Relaxed structures from a DFT study of O on S's site at the Zn core of the 30° Shockley partial in ZnS (F-43m)

They can include metastable forms and reference structures, such as a clean host or a free molecule. Learned potentials proposed many of the starting structures, and made any amorphous part.

The defect in the dipole's cell (OS287Zn288), relaxed in r2SCAN:
576
Lattice="20.4859 -18.6917 0.9476 19.2474 18.6917 -1.1336 0 0 15.2456" pbc="T T T"
Zn 12.666 9.682 -0.458
Zn 25.908 9.762 -0.53
S 12.689 12.044 -0.459
S 25.9 12.07 -0.491
S 21.56 5.834 -0.362
Zn 17.108 6.582 -0.361
Zn 23.74 6.637 -0.423
S 17.1 8.925 -0.396
S 23.718 8.955 -0.443
Zn 19.302 9.71 -0.393
S 19.315 12.046 -0.375
Zn 14.905 12.816 -0.381
Zn 21.521 12.844 -0.405
Zn 21.622 3.507 -0.275
S 21.55 15.175 -0.339
Zn 17.172 15.94 -0.299
S 24.032 -0.399 -0.072
Zn 19.611 0.388 -0.087
Zn 26.159 0.443 -0.102
Zn 12.992 0.328 -0.021
S 22.011 -3.499 0.094
Zn 17.56 -2.726 0.093
Zn 24.203 -2.739 0.117
S 15.393 -3.518 0.169
S 28.763 -3.427 0.224
Zn 28.741 -5.819 0.311
S 13.267 -6.659 0.357
Zn 11.036 -2.733 0.389
Zn 31.001 -2.729 0.548
Zn 8.862 -5.844 0.551
S 8.842 -3.548 0.637
S 35.428 -3.523 0.642
Zn 4.517 -2.709 0.742
S 4.577 -0.375 0.85
S 37.755 -0.408 0.762
Zn 35.593 0.394 0.801
S 31.218 -0.345 0.855
Zn 2.417 0.41 0.916
Zn 9.137 0.306 0.963
S 35.669 2.716 1.02
Zn 4.826 3.514 1.095
S 9.323 2.675 1.222
S 31.473 5.826 1.214
Zn 29.262 0.618 1.344
Zn 31.59 3.518 1.315
Zn 7.118 6.592 1.255
S 29.328 2.863 1.41
S 11.56 5.764 1.417
Zn 27.027 6.689 1.358
S 27.017 8.989 1.366
Zn 24.815 12.868 1.427
Zn 11.572 3.373 1.465
S 24.859 5.857 1.481
Zn 13.764 6.548 1.497
Zn 20.434 6.608 1.542
S 13.775 8.91 1.455
S 20.415 8.939 1.511
Zn 15.982 9.687 1.506
Zn 22.61 9.738 1.469
S 16.006 12.036 1.518
S 22.612 12.062 1.494
Zn 18.219 12.818 1.534
S 16.122 2.709 1.61
S 22.748 2.719 1.64
Zn 18.305 3.488 1.637
Zn 24.899 3.544 1.562
S 18.244 5.824 1.552
S 18.258 15.158 1.598
Zn 20.474 15.961 1.577
S 20.738 -0.398 1.834
S 27.325 -0.384 1.832
Zn 16.314 0.375 1.821
Zn 22.899 0.395 1.817
S 14.17 -0.412 1.889
S 23.071 -15.944 2.028
S 18.69 -3.507 2.006
S 25.362 -3.488 2.041
Zn 20.871 -2.73 1.987
Zn 18.651 -15.177 2.078
S 18.746 -12.849 2.129
S 25.369 -12.829 2.119
Zn 20.958 -12.059 2.103
S 20.981 -9.721 2.121
Zn 23.188 -8.947 2.128
S 16.557 -6.623 2.148
S 23.186 -6.602 2.092
Zn 18.743 -5.835 2.091
Zn 25.391 -5.845 2.131
Zn 27.568 -2.751 2.092
Zn 14.261 -2.729 2.07
Zn 14.411 -12.046 2.215
S 14.393 -9.743 2.25
S 27.62 -9.734 2.195
Zn 16.585 -8.942 2.166
S 29.849 -6.602 2.233
Zn 29.835 -8.979 2.285
Zn 12.161 -5.871 2.269
S 12.127 -3.585 2.259
Zn 9.977 -8.943 2.389
S 9.959 -6.642 2.44
Zn 32.073 -5.875 2.388
S 32.109 -3.507 2.444
Zn 34.322 -2.711 2.537
S 5.58 -3.508 2.634
Zn 7.797 -2.698 2.564
S 7.833 -0.391 2.748
S 34.43 -0.34 2.705
Zn 38.87 0.393 2.672
S 1.307 -0.391 2.813
Zn 5.703 0.405 2.76
Zn 32.387 0.74 2.774
Zn 34.441 3.435 2.903
S 5.924 2.746 3.001
O 32.479 2.75 2.967
Zn 8.197 3.435 3.112
Zn 30.363 6.67 3.102
S 8.217 5.809 3.168
S 28.148 5.927 3.25
Zn 28.124 3.642 3.282
Zn 10.444 6.546 3.305
S 10.453 8.923 3.255
Zn 25.906 9.765 3.283
S 25.899 12.072 3.322
S 12.765 2.669 3.414
S 14.91 5.807 3.414
Zn 23.737 6.639 3.389
S 17.1 8.925 3.414
S 23.717 8.957 3.37
Zn 12.666 9.684 3.353
Zn 19.302 9.71 3.418
S 12.688 12.048 3.351
S 19.315 12.046 3.436
Zn 14.905 12.817 3.416
Zn 21.521 12.844 3.408
S 26.017 2.746 3.475
Zn 14.953 3.455 3.494
Zn 21.619 3.508 3.537
S 21.558 5.834 3.45
Zn 17.108 6.582 3.451
S 21.55 15.175 3.473
Zn 17.175 15.939 3.508
S 19.447 2.716 3.556
S 10.932 -0.542 3.7
S 17.449 -0.399 3.742
S 24.03 -0.403 3.74
Zn 19.611 0.388 3.725
Zn 26.157 0.441 3.712
Zn 12.992 0.328 3.791
Zn 21.979 -15.17 3.935
S 22.009 -3.505 3.905
Zn 17.56 -2.726 3.904
Zn 24.2 -2.743 3.928
S 19.755 -15.965 3.958
S 22.052 -12.831 4.003
Zn 17.641 -12.091 4.039
Zn 24.273 -12.059 4.023
S 24.301 -9.709 4.037
Zn 19.866 -8.957 4.027
S 19.858 -6.621 3.998
S 26.53 -6.587 4.047
Zn 22.053 -5.845 3.991
S 15.393 -3.518 3.979
S 28.766 -3.423 4.033
S 15.433 -12.919 4.104
S 17.667 -9.756 4.066
Zn 26.518 -8.953 4.092
Zn 15.441 -5.834 4.056
Zn 28.742 -5.817 4.122
Zn 13.29 -8.958 4.163
S 13.267 -6.657 4.167
Zn 11.036 -2.733 4.201
S 11.086 -9.725 4.281
Zn 31.007 -2.716 4.329
Zn 8.861 -5.843 4.364
S 8.841 -3.547 4.449
S 35.429 -3.52 4.424
Zn 4.517 -2.708 4.554
S 37.76 -0.409 4.57
S 31.211 -0.314 4.572
Zn 35.598 0.384 4.622
S 4.577 -0.375 4.661
Zn 2.417 0.409 4.726
Zn 31.61 3.491 4.668
Zn 9.136 0.306 4.775
S 35.658 2.713 4.756
Zn 4.825 3.513 4.905
S 31.473 5.805 4.944
S 9.323 2.675 5.033
Zn 29.256 0.64 5.125
S 29.335 2.878 5.118
Zn 7.117 6.59 5.065
S 11.559 5.763 5.228
Zn 27.026 6.69 5.164
S 27.016 8.99 5.179
Zn 24.815 12.868 5.24
Zn 11.572 3.373 5.277
S 24.858 5.858 5.293
Zn 13.764 6.547 5.308
S 13.774 8.91 5.265
S 20.415 8.939 5.324
Zn 15.982 9.688 5.314
Zn 22.61 9.738 5.282
S 16.002 12.038 5.323
S 22.612 12.062 5.307
Zn 18.216 12.817 5.344
S 16.122 2.709 5.422
Zn 18.305 3.488 5.449
Zn 24.893 3.546 5.375
S 18.244 5.824 5.364
Zn 20.434 6.608 5.355
S 18.256 15.157 5.407
Zn 20.473 15.961 5.388
S 22.744 2.719 5.453
S 20.737 -0.399 5.645
S 27.338 -0.381 5.644
Zn 16.314 0.375 5.633
Zn 22.898 0.395 5.628
S 14.169 -0.412 5.7
S 23.07 -15.945 5.836
Zn 18.643 -15.179 5.849
S 18.69 -3.508 5.817
Zn 20.87 -2.731 5.798
S 18.743 -12.851 5.936
S 25.368 -12.83 5.929
Zn 20.955 -12.06 5.91
S 20.98 -9.722 5.931
Zn 23.187 -8.948 5.937
S 23.185 -6.602 5.903
Zn 18.743 -5.836 5.901
Zn 25.39 -5.845 5.941
S 25.363 -3.488 5.852
Zn 27.571 -2.752 5.902
Zn 14.261 -2.73 5.881
Zn 14.404 -12.051 6.011
S 27.62 -9.735 6.005
Zn 16.583 -8.944 5.975
S 16.557 -6.624 5.958
S 29.848 -6.605 6.044
S 14.392 -9.746 6.057
Zn 29.835 -8.982 6.095
Zn 12.161 -5.871 6.08
S 12.127 -3.585 6.07
Zn 9.977 -8.942 6.202
Zn 32.068 -5.866 6.193
S 32.102 -3.495 6.245
S 9.959 -6.642 6.252
Zn 34.352 -2.772 6.347
S 5.58 -3.508 6.446
Zn 7.796 -2.698 6.376
S 34.484 -0.429 6.516
Zn 32.36 0.431 6.547
Zn 38.871 0.394 6.484
S 1.307 -0.39 6.624
S 7.833 -0.391 6.56
Zn 5.703 0.404 6.572
S 32.478 2.74 6.723
Zn 34.689 3.521 6.712
S 5.923 2.745 6.811
Zn 8.197 3.434 6.923
Zn 30.377 6.627 6.872
Zn 28.166 3.631 7.043
S 8.216 5.808 6.979
S 28.158 5.915 7.048
Zn 10.443 6.544 7.116
S 10.452 8.92 7.066
Zn 25.907 9.763 7.097
S 25.899 12.071 7.135
S 12.764 2.669 7.226
S 14.909 5.807 7.226
Zn 23.739 6.638 7.203
S 17.099 8.926 7.224
S 23.717 8.956 7.183
Zn 12.663 9.683 7.161
Zn 19.302 9.709 7.231
S 12.684 12.046 7.157
S 19.313 12.045 7.247
Zn 14.907 12.796 7.234
Zn 21.519 12.844 7.22
S 26.041 2.749 7.271
Zn 14.953 3.455 7.306
S 21.56 5.834 7.263
Zn 17.108 6.582 7.262
S 21.549 15.174 7.284
Zn 17.178 15.934 7.321
S 19.447 2.717 7.369
Zn 21.619 3.508 7.351
S 10.932 -0.542 7.512
S 24.033 -0.4 7.549
Zn 19.61 0.388 7.536
Zn 26.159 0.445 7.518
S 17.449 -0.399 7.554
Zn 12.992 0.328 7.602
S 19.741 -15.961 7.749
Zn 21.97 -15.172 7.739
S 22.011 -3.5 7.716
Zn 17.56 -2.727 7.715
Zn 24.203 -2.739 7.739
S 22.05 -12.832 7.811
Zn 24.271 -12.062 7.833
S 24.298 -9.712 7.847
Zn 19.881 -8.942 7.838
S 19.864 -6.609 7.809
Zn 22.059 -5.839 7.802
S 15.393 -3.519 7.79
S 28.752 -3.445 7.846
S 15.477 -12.851 7.913
Zn 17.676 -12.052 7.853
S 17.683 -9.727 7.878
Zn 26.515 -8.959 7.902
S 26.524 -6.595 7.859
Zn 15.44 -5.836 7.866
Zn 28.735 -5.834 7.934
Zn 13.29 -8.963 7.971
S 13.267 -6.661 7.977
Zn 11.036 -2.733 8.012
S 11.093 -9.753 8.077
Zn 8.861 -5.843 8.176
S 35.438 -3.547 8.249
Zn 30.99 -2.774 8.162
S 8.841 -3.548 8.262
Zn 4.516 -2.709 8.366
S 31.185 -0.397 8.426
S 37.768 -0.415 8.383
Zn 35.604 0.38 8.43
S 4.577 -0.375 8.473
Zn 2.417 0.41 8.537
Zn 9.135 0.305 8.587
S 35.735 2.709 8.604
Zn 4.822 3.512 8.714
Zn 31.483 3.589 8.688
S 9.321 2.674 8.845
S 31.457 5.881 8.789
Zn 29.257 0.624 8.936
Zn 7.116 6.588 8.876
S 29.268 2.867 8.96
S 11.558 5.762 9.04
Zn 27.039 6.679 8.972
S 27.023 8.981 8.986
Zn 11.57 3.372 9.088
S 24.867 5.855 9.101
Zn 13.762 6.547 9.119
S 13.772 8.91 9.076
S 20.415 8.94 9.136
Zn 15.981 9.681 9.128
Zn 22.611 9.737 9.095
S 16.004 12.029 9.141
S 22.611 12.062 9.119
Zn 24.815 12.867 9.053
S 16.123 2.71 9.234
Zn 24.909 3.542 9.176
S 18.244 5.825 9.176
Zn 20.436 6.608 9.168
Zn 18.216 12.815 9.157
S 18.258 15.154 9.221
Zn 20.474 15.959 9.2
S 22.755 2.72 9.261
Zn 18.307 3.488 9.262
Zn 16.314 0.375 9.444
Zn 22.901 0.397 9.439
S 14.17 -0.412 9.511
S 20.739 -0.396 9.455
S 27.329 -0.387 9.453
S 23.066 -15.944 9.641
S 18.691 -3.503 9.628
Zn 20.872 -2.728 9.609
Zn 18.699 -15.174 9.68
S 18.76 -12.844 9.749
S 25.368 -12.831 9.739
Zn 20.968 -12.054 9.723
S 20.986 -9.717 9.743
Zn 23.192 -8.945 9.75
S 23.186 -6.601 9.715
Zn 18.745 -5.831 9.713
S 25.36 -3.49 9.664
Zn 27.567 -2.755 9.714
Zn 14.261 -2.73 9.692
Zn 14.417 -12.04 9.829
S 27.618 -9.738 9.817
Zn 16.587 -8.935 9.788
S 16.558 -6.616 9.77
Zn 25.39 -5.846 9.753
S 14.395 -9.734 9.87
Zn 29.834 -8.987 9.907
S 29.847 -6.612 9.856
Zn 12.162 -5.873 9.89
S 12.127 -3.587 9.88
Zn 9.986 -8.956 10.001
Zn 32.072 -5.886 10.011
S 9.962 -6.652 10.059
S 32.109 -3.52 10.07
Zn 34.351 -2.775 10.158
Zn 7.796 -2.7 10.189
S 5.579 -3.509 10.259
S 34.481 -0.427 10.322
Zn 38.877 0.392 10.297
S 1.312 -0.393 10.436
S 7.832 -0.392 10.373
Zn 5.702 0.404 10.384
Zn 32.355 0.431 10.361
Zn 34.69 3.524 10.521
S 5.919 2.746 10.623
S 32.474 2.74 10.617
Zn 8.194 3.434 10.735
Zn 30.365 6.663 10.72
S 8.215 5.807 10.791
Zn 28.14 3.632 10.892
S 28.156 5.916 10.872
Zn 10.442 6.543 10.928
S 10.451 8.919 10.88
Zn 25.915 9.757 10.906
S 25.903 12.065 10.945
S 12.764 2.668 11.037
S 14.909 5.806 11.036
Zn 23.747 6.634 11.013
S 17.098 8.926 11.039
S 23.723 8.953 10.993
Zn 12.664 9.679 10.976
Zn 19.301 9.71 11.042
S 12.686 12.041 10.977
Zn 14.907 12.797 11.047
Zn 21.518 12.844 11.031
S 26.025 2.744 11.094
Zn 14.952 3.455 11.117
S 21.565 5.834 11.074
Zn 17.107 6.582 11.074
S 19.312 12.046 11.06
S 21.548 15.175 11.098
Zn 17.177 15.935 11.134
S 19.455 2.719 11.18
Zn 21.631 3.507 11.163
S 10.932 -0.544 11.323
Zn 19.613 0.39 11.347
Zn 26.158 0.44 11.33
S 17.451 -0.396 11.365
S 24.03 -0.402 11.361
Zn 12.992 0.327 11.414
S 22.01 -3.5 11.528
Zn 17.561 -2.724 11.527
S 19.77 -15.964 11.58
Zn 21.99 -15.169 11.558
S 22.058 -12.83 11.626
Zn 24.277 -12.059 11.646
Zn 19.883 -8.94 11.65
S 19.864 -6.608 11.621
Zn 22.059 -5.838 11.614
S 15.394 -3.515 11.602
Zn 24.202 -2.741 11.551
S 15.481 -12.85 11.727
Zn 17.683 -12.051 11.662
S 17.684 -9.725 11.689
S 24.301 -9.71 11.659
Zn 26.518 -8.958 11.714
S 26.525 -6.594 11.67
Zn 15.442 -5.83 11.678
Zn 28.736 -5.832 11.745
S 28.752 -3.444 11.657
Zn 13.293 -8.956 11.785
S 13.269 -6.654 11.789
Zn 11.036 -2.735 11.823
S 11.09 -9.727 11.902
Zn 8.866 -5.852 11.985
Zn 30.992 -2.775 11.976
S 8.843 -3.554 12.071
S 35.438 -3.546 12.063
Zn 4.515 -2.708 12.177
S 31.186 -0.398 12.247
S 37.767 -0.414 12.194
Zn 35.602 0.382 12.238
S 4.577 -0.375 12.286
Zn 9.136 0.305 12.398
Zn 2.417 0.41 12.351
S 35.736 2.711 12.419
Zn 4.824 3.513 12.531
Zn 31.485 3.59 12.582
S 31.458 5.883 12.619
S 9.322 2.675 12.656
Zn 7.117 6.59 12.69
Zn 29.259 0.622 12.762
S 29.269 2.866 12.796
Zn 27.041 6.677 12.796
S 27.024 8.98 12.804
Zn 11.571 3.372 12.899
S 11.559 5.763 12.851
S 24.869 5.854 12.918
Zn 13.763 6.546 12.931
S 13.774 8.909 12.889
S 20.416 8.939 12.945
Zn 15.981 9.687 12.943
Zn 22.611 9.737 12.902
S 22.613 12.061 12.928
Zn 24.816 12.866 12.86
S 16.123 2.71 13.044
Zn 24.917 3.541 13.007
S 18.245 5.825 12.986
Zn 20.436 6.608 12.976
S 16.002 12.037 12.958
Zn 18.215 12.817 12.97
S 18.255 15.157 13.036
Zn 20.471 15.962 13.013
S 22.76 2.721 13.079
Zn 18.307 3.488 13.07
S 14.17 -0.411 13.323
S 20.739 -0.396 13.267
S 27.326 -0.386 13.265
Zn 16.315 0.376 13.256
Zn 22.901 0.397 13.251
S 18.691 -3.503 13.44
Zn 20.872 -2.728 13.421
S 23.068 -15.944 13.466
Zn 18.7 -15.174 13.495
Zn 20.97 -12.053 13.535
S 23.187 -6.6 13.526
Zn 18.745 -5.831 13.525
S 25.361 -3.488 13.476
Zn 27.568 -2.752 13.527
Zn 14.261 -2.729 13.505
S 18.761 -12.843 13.561
S 25.369 -12.83 13.554
Zn 14.418 -12.04 13.644
S 20.987 -9.716 13.554
S 27.62 -9.736 13.629
Zn 16.587 -8.934 13.599
Zn 23.193 -8.944 13.562
S 16.559 -6.616 13.582
Zn 25.392 -5.845 13.565
S 14.396 -9.734 13.682
Zn 29.835 -8.983 13.72
S 29.848 -6.607 13.668
Zn 12.162 -5.872 13.704
S 12.127 -3.586 13.693
Zn 9.986 -8.954 13.832
Zn 32.071 -5.876 13.826
S 9.962 -6.65 13.877
S 32.107 -3.509 13.89
Zn 34.352 -2.77 13.97
Zn 7.797 -2.7 13.997
S 5.58 -3.509 14.068
S 34.481 -0.424 14.131
Zn 38.869 0.395 14.11
S 1.306 -0.39 14.249
S 7.833 -0.393 14.183
Zn 5.704 0.404 14.195
Zn 32.354 0.432 14.183
Zn 34.691 3.522 14.333
S 5.924 2.745 14.436
S 32.483 2.734 14.504
Zn 8.197 3.435 14.547
S 8.217 5.809 14.603
Zn 30.377 6.635 14.562
Zn 28.182 3.628 14.746
S 28.161 5.912 14.696
Zn 10.444 6.545 14.74
S 10.453 8.922 14.691
S 12.765 2.669 14.848
S 14.91 5.807 14.848
S 26.053 2.75 14.921
Zn 14.953 3.455 14.928
S 19.449 2.717 14.99
S 10.933 -0.542 15.134
S 17.45 -0.399 15.177
S 19.747 -15.961 15.41
Zn 21.974 -15.17 15.376
S 22.053 -12.831 15.44
S 19.865 -6.609 15.432
Zn 22.06 -5.838 15.425
S 15.479 -12.85 15.54
Zn 17.679 -12.051 15.471
Zn 24.274 -12.059 15.458
S 17.684 -9.726 15.5
S 24.301 -9.709 15.472
Zn 26.518 -8.954 15.526
Zn 19.882 -8.941 15.461
S 26.529 -6.589 15.482
Zn 15.441 -5.834 15.491
Zn 13.291 -8.961 15.598
S 11.093 -9.748 15.726
